DFT results

Q: What does r²SCAN molecular dynamics give for the recoil ejection of F from the surface of initially bare Si(100), with buckled dimers (p(2×2)), then modified (added HF: 6.8 per nm²) (kick along the outward normal to the F atom, which has 1 F-Si bond to the surface and is outermost, 1.18 nm² cell at 0 K, one trajectory after a recoil of 8.629 eV)?
A: The kinetic energy of the F along the normal (at 5.96 fs) is 6.94 eV, the kinetic energy of the F along the normal (at 12.88 fs) is 4.73 eV, the kinetic energy of the F along the normal (at 21.25 fs) is 3.03 eV, the kinetic energy of the F along the normal (at 30.25 fs) is 2.01 eV, the kinetic energy of the F along the normal (at 42.25 fs) is 1.35 eV and the kinetic energy of the F along the normal (at 57.25 fs) is 0.94 eV.